When thermal ALD of Ni on Ni(111) using Ni(Me-amd)2 followed by CH₃CH₂I and then H₂ (doses: 10 Pa for 2 s then 100 Pa for 10 s then 100 Pa for 10 s, with 5 s purges, Me-amd: N,N'-dimethylacetamidinate) is calculated with a mean-field microkinetic model on r2SCAN+rVV10//rev-vdW-DF2 (worse than guessing on published processes) (remark: this model missed its lab check; the model has no sink for the precursor's carbon, so any that stays limits growth; self-limited growth), the net growth per cycle of nickel at a deposition temperature of 300 °C is 0.58 atoms/nm² and the net growth per cycle of nickel at a deposition temperature of 400 °C is 2.3 atoms/nm².
We ran r2SCAN+rVV10 on a free-standing (010) film of 6 cation layers cut from polar orthorhombic (Pca21) HfO2 (polar axis c, 2×1 cell, bare, doped with 2 N for O and 1 O vacancy per 53 Å² cell, dopants in the second cation layer at the face with the higher vacuum level before doping) (remark: not checked against measurements) and found that its ⟨CN⟩(N–cation) is 4, its average nearest-neighbor bond length of N is 2.145 Å, its average atoms-in-molecules (AIM) charge on nitrogen is -1.73 e, its shortest N–vacancy distance d(N–V_O) is 2.82 Å, its minimum N–N separation is 3.10 Å and its shortest distance from O vacancy to N is 4.48 Å.
When a Si-on-Al substitution in theta-Al₂O₃ (charge 0, spin 1/2, on the Al site with 4 O at a mean 1.77 Å, about C1 symmetry, nucleus: Si with 4 O at 1.69 to 1.75 Å, part of the defect and with the most spin) is calculated with DD-PBE0 on HSE06 geometries (remark: this charge is never the stable one), the spin-up minus spin-down electron count in the atom's Voronoi cell is 0.376 electrons.
When a C–Hf defect pair (C_O–Hf_Zr) in monoclinic O₂Zr (No. 14) (charge +3, spin 1/2, on the O site with 3 Zr at a mean 2.09 Å, about C1 symmetry, nucleus: Zr with 7 O at 2.09 to 2.23 Å, 2.92 Å from the atom with the most spin) is calculated with PBEsol on HSE06 geometries, the e²qQ/h (⁹¹Zr) is 25.9 MHz and the spin-up minus spin-down electron count in the atom's Voronoi cell is 0.013 electrons.
We ran r2SCAN+rVV10 on the band of the antisymmetric deformation of CH3 bonded to N (12 modes per cell) at the reacting site before the step O-Mo(NMe2)3* → O-MoH(NMe2)2* + MeN=CH2 (earlier: Mo(NMe2)4 binds at O-H and loses NMe2 as HNMe2) on hydroxylated (101) face of α-cristobalite SiO₂ with 4.9 OH nm⁻² present as single silanols (1.6 nm² cell) (remark: such values missed their lab check in r2SCAN+rVV10) and found that its ω_harm (intensity-weighted mean) is 1475 cm^-1 and its ν̃_harm with H replaced by ²H is 1061 cm^-1.
We ran a mean-field microkinetic model on optB88-vdW//rev-vdW-DF2 (worse than guessing on published processes) on thermal ALD of Al3Ti on Al-terminated Al3Ti(110) from TiCpCl3, then AlH(CH3)2 (doses: 10 Pa for 2 s then 100 Pa for 10 s, with 5 s purges) (remark: this model missed its lab check; the model has no sink for the precursor's carbon, so any that stays limits growth; the cycles deposit an excess of the co-reactant's metal, with solid C favoured; the co-reactant alone keeps depositing its own metal) and found that its net growth per cycle of aluminum at a deposition temperature of 100 °C is 1.1 atoms/nm², its net growth per cycle of aluminum at a deposition temperature of 200 °C is 530 atoms/nm² and its net growth per cycle of aluminum at a deposition temperature of 300 °C is 42000 atoms/nm².
We ran r2SCAN+rVV10 on a regular In-O bond near the interface of Al2O3 on cation-terminated In0.5Ga0.5As(001) (0.5 Å into the amorphous Al2O3 from interface 1, the upper cation-terminated (001) face of In0.5Ga0.5As against Al2O3, total charge 0, reaction: among the atoms of In-O + HF, a step that breaks In-O and F-H and forms O-H) (remark: one path at one site in one model; not checked against measurements) and found that its reaction energy ΔEr (EFS − EIS) is -1.07 eV.
When Re on Al's site in InAl3P4 (P-43m) (an ordered alloy) is calculated with r2SCAN meta-GGA (remark: the spin is unsure), the m_loc(Re), q = -1, PAW-sphere projection is 0.48 μ_B.
We ran HSE06 ΔSCF on r2SCAN geometries on a N–Ti defect pair (N_O–Ti_In) in bixbyite In₂O₃ (charge +2, on the In site with 6 O at 2.13 to 2.23 Å, atom: N with 1 O at 1.51 Å, 1 Ti at 1.93 Å and 2 In at 2.36 Å, part of the defect) (remark: such values missed their lab check) and found that its N 1s core-level shift with respect to N_O in the -1 charge state is 3.69 eV.
When SiCl₃I adsorbed on the (110) facet of tetragonal-phase MoSi₂ terminated by molybdenum and silicon is calculated with rev-vdW-DF2 (remark: this method missed its lab check on binding energies), the harmonic Gibbs free energy of adsorption at 10 Pa and 200 °C is -1.02 eV, the harmonic Gibbs free energy of adsorption at 10 Pa and 300 °C is -0.77 eV and the harmonic Gibbs free energy of adsorption at 10 Pa and 400 °C is -0.52 eV.
We ran rev-vdW-DF2 on the surface reaction NH* + O* → OH* + N* on the Al/Ru-terminated RuAl(110) surface (remark: not checked against measurements) and found that its reaction energy E_rxn, non-interacting separate adsorbates is 0.47 eV.
We ran ωB97M-V/SMD//B3LYP-D4 on H₃O⁺-mediated Si–N bond hydrolysis in SiF₃–NHSi(CH₃)₃ (SiCN cluster model) in aqueous solution (3 further explicit waters, etchant at 1 mol/L, associative path) (remark: this method missed its lab check; in ωB97M-V/SMD it lies below a neighboring minimum, so is no barrier from that side; probably too high, as the hydronium must stay beside the bond) and found that its Gibbs energy of activation Δ‡G for TS1 measured from the isolated reactants (formation of the Si-O bond, 25 °C) is 49.0 kJ/mol and its relative free energy of the second transition structure (H transfer) at 25 °C, with the sum of the isolated reactants set to zero is 49.0 kJ/mol.
We ran r2SCAN on HSE06 geometries on Os on Ti's site in tetragonal SrTiO3 (I4/mcm) (charge -1, spin 1/2, about C4h symmetry, nucleus: Ti with 6 O at 1.90 to 1.99 Å, 3.89 Å from the atom with the most spin, mean of 4 alike) (remark: some of the distortion may be the host's own) and found that its spin-up minus spin-down electron count in the atom's Voronoi cell is 0.007 electrons.
When the gas-phase TiBr₄ + GeH₃ abstraction product complex before separation into TiBr₃ and GeH₃Br (doublet) is calculated with r2SCAN-D4//ωB97X-D3(BJ) (remark: not checked against measurements), the 298 K enthalpy referenced to the isolated reactants is -54.6 kJ/mol.
When an H interstitial defect near the HfO₂–GaAs(110) interface (0.2 Å into the GaAs from interface 2, the lower (110) face of GaAs against HfO2, bonded to 1 O at charge +1, bonded to 2 Hf at charge -1) is calculated with TASK (remark: one site in one model; shallow levels aren't counted; its depth differs with its charge), the stable charge state at the VBM of GaAs is 1 e and the most stable defect charge when the Fermi energy is at the bottom of the GaAs conduction band is -1 e.
When interstitial O near the interface of amorphous ZrO2 on amorphous Al2O3 (3.2 Å into the amorphous ZrO2 from interface 2, bonded to 2 O at charge +2, bonded to 3 Zr at charge -2) is calculated with HSE06 hybrid DFT (remark: one site in one model; the defect moves or rebonds away from this site; its depth differs with its charge; this method missed its lab check), the effective correlation energy U_eff at charge state 0 is 0.78 eV and the effective correlation energy U_eff at charge state -1 is -0.44 eV.